DFT results

Within ωB97M-V/SMD//B3LYP-D4, the intermediate in the aqueous cleavage of the Si-N bond of Si(NH2)3-NHSiF3 (a cluster model of silicon nitride) by OH⁻ (3 further explicit waters, etchant at 1 mol/L, associative path; at this point: adduct) is found to have a Wiberg index of the scissile Si–N bond to the leaving group of 0.50, an IAO atomic charge at the Si centre of 1.71 e, a charge of the departing N atom in the intrinsic atomic orbital basis of -1.22 e and a Wiberg bond index (WBI) for the new Si-O bond of 0.51. Within ωB97M-V/SMD//B3LYP-D4, the fifth transition state in the aqueous cleavage of the Si-N bond of Si(NH2)2F-NHSiH3 (a cluster model of silicon nitride) by water (helped by H2PO4⁻) (3 further explicit waters, etchant at 1 mol/L, associative path; at this point: Si-O forms) is found to have a Wiberg index of the scissile Si–N bond to the leaving group of 0.72, an IAO atomic charge at the Si centre of 1.83 e, a charge of the departing N atom in the intrinsic atomic orbital basis of -1.21 e and a Si-O Wiberg bond order (forming bond) of 0.12.